Computed values

Formula; System; Theory; Remark; Result
bare tungsten(110); "reaction [C2H3O2]* + AlMe2(OiPr) → Me* + [C2H3O2]AlMe(OiPr)* (AlMe2(OiPr) = isopropoxodimethylaluminium) at a full inhibitor layer of acetic acid (bound by AcOH → C2H3O2* + ½ H2; 7.4 per nm²), 1.48 nm² supercell"; r²SCAN+rVV10; "not checked against measurements; a higher saddle may lie on the way; from a constrained structure, not a true saddle"; "ΔETS (vs. separated reactants) 0.39 eV; energy barrier with respect to the adsorbed state 1.90 eV"
pair of neutral O and Na atoms in vacuum; lowest-energy electronic solution found, vs. two non-interacting atoms; scalar-relativistic Hartree-Fock; not checked against measurements; "energy relative to the separated atoms at R = 0.7 Å 77.94 eV; energy relative to the separated atoms at R = 0.8 Å 48.75 eV; energy relative to the separated atoms at R = 0.9 Å 32.59 eV; energy relative to the separated atoms at R = 1 Å 22.99 eV; energy relative to the separated atoms at R = 1.1 Å 16.77 eV; energy relative to the separated atoms at R = 1.2 Å 10.75 eV"
an intermediate of the gas-phase ligand exchange TaF5 + BCl3 → TaClF4 + BCl2F; singlet, with both the old and the new bonds; PBE0-D3(BJ)//ωB97X-D3(BJ); not checked against measurements; relative enthalpy at 298 K (vs. separated reactants) -21.9 kJ/mol
amorphous SiO2 with 4.1 OH per nm²; "band of the rock of CH3 bonded to Si (mixed with the antisymmetric Si-C stretch of CH3 bonded to Si; the 3rd highest in wavenumber of 3 such; one mode per cell) at the reacting site after the step O-H* + SiMe3(NMe2) → O-SiMe2(NMe2)* + CH4, 1.5 nm² cell"; r²SCAN+rVV10; "such values missed their lab check in r2SCAN+rVV10; one small patch, and a learned potential made the glass; noisy force constants; the product may have lower forms"; "band position (harmonic approximation) 694 cm⁻¹; harmonic band position after H → D exchange 557 cm⁻¹"
the 180° domain wall on (11-20) in wurtzite CdS; the armchair inversion boundary; r²SCAN+rVV10; "not checked against measurements; small changes of the gap are unreliable"; "theoretical VBM–CBM gap (of a single domain, on the supercell's k-mesh) 1.61 eV; theoretical VBM–CBM gap (with the walls, on the supercell's k-mesh) 1.63 eV; VBM shift relative to a single domain 0.01 eV; conduction band edge relative to a single domain's 0.03 eV"
diamond cubic silicon; substitutional Co impurity (Co_Si), total spin moment of 1 μB in the 0 charge state and 2 μB in the -1 charge state; r²SCAN; "may be a broken-symmetry spin state; such values missed their lab check"; "E_rel (q = 0, from the q = -1 geometry) 0.08 eV; Huang–Rhys factor S for relaxation in charge state 0 from the geometry of charge state -1 4.1; effective phonon energy at charge 0, 0/-1 configuration coordinate 20 meV; E_rel (q = -1, from the q = 0 geometry) 0.09 eV; Huang–Rhys factor S for relaxation in charge state -1 from the geometry of charge state 0 4.8; effective phonon energy at charge -1, 0/-1 configuration coordinate 20 meV"
isolated slab with 2 metal-atom layers built from bulk P21/c ZrO₂ in the (1̄11) orientation; each surface carrying 4 added H₂O per 44 Å²; HSE06 on r²SCAN+rVV10 geometries; "this method missed its lab check; some molecules are loosely bound and turn easily; sensitive to the arrangement of H; the k-mesh can miss a band edge"; bulk-referenced ionization potential (average of the two surfaces) 6.23 eV
the reaction BH2OC(CF3)(CHC(CF3)(O))* → BHOC(CF3)(CHC(CF3)(O))* + H* on Rh(211); -; RPBE//rev-vdW-DF2; not checked against measurements; reaction energy for separately adsorbed reactants and products -0.50 eV
an isolated pair of neutral Tc and W atoms; lowest electronic state found, head-on collision, by centre-of-mass energy; scalar-relativistic r²SCAN; "not checked against measurements; r2SCAN's free Tc atom has a configuration that isn't the lowest in CCSD(T); lacks spin-orbit coupling, which matters here"; "distance of closest approach at 1 eV 1.651 Å; distance of closest approach at 3 eV 1.605 Å; distance of closest approach at 10 eV 1.502 Å; distance of closest approach at 30 eV 1.354 Å; distance of closest approach at 100 eV 1.145 Å"
bare Ru(0001); "reaction Hf(NEtMe)4 → C12H31HfN4* + H* (by C-H scission; Hf(NEtMe)4 = tetrakis(ethylmethylamido)hafnium) at a full inhibitor layer of trimethoxy(propyl)silane (bound by Si(nPr)(OMe)3 → SiC6H15O3* + ½ H2; 1.9 per nm²), 1.57 nm² cell"; optB88-vdW//r²SCAN+rVV10; "not checked against measurements; an unconfirmed saddle; the inhibitors move aside, over an unknown barrier"; "ΔETS (vs. separated reactants) 0.23 eV; energy barrier with respect to the adsorbed state 1.39 eV; ΔETS = ETS(with inhibitor) − ETS(without inhibitor), best site on each surface 2.86 eV"
coherent, periodic (001) multilayer of perovskite-phase SrTiO₃ and LaAlO₃; period: 3 + 1 cation planes, stress: zero, space group: P4bm; r²SCAN+rVV10; not checked against measurements; "average Sr bond length 2.723 Å; length of the shortest bond to any strontium atom 2.584 Å; ECoN(Sr) 11.4; greatest distance of any Sr atom from its ideal site 0.12 Å; average La bond length 2.646 Å; length of the shortest bond to any lanthanum atom 2.536 Å"
low-density a-InGaZnO₄ model with ρ = 5.24 g·cm⁻³; "In atom (with a share of the trapped electrons; neighbours O at 2.10, 2.19, 2.34 and 2.63 Å; nearest metal Zn at 2.86 Å; 2.0 Å from the defect) at an O vacancy holding one H (charge -1; as H on metal; the missing O was bonded to 1 In, 2 Ga and 1 Zn; nearest metals Zn at 1.6 Å, In at 2.0 Å, Ga at 2.3 Å, In at 3.2 Å and Ga at 3.4 Å)"; r²SCAN; "not checked against measurements; a learned potential made the glass; it may ionize in a larger cell; metals trap two of the electrons, and in HSE06 such forms are almost never as stable as charge +1; without the cell's charged background, about 0.2 eV higher per unit of positive charge; with the core hole its sign may differ"; "In 1s binding energy shift without final-state effects, relative to the In average in the defect-free film -0.25 eV; In 1s binding energy shift in the initial-state approximation, relative to the same atom without the defect -0.22 eV"